First-principles data

formula, space group, case, method, chain–chain binding energy at the plain HSE06 level (no dispersion) [meV/Å]
C10H17, P-1, "scheme: MBD, parts: chains", HSE06 without dispersion (on r2SCAN+D3's structures), -17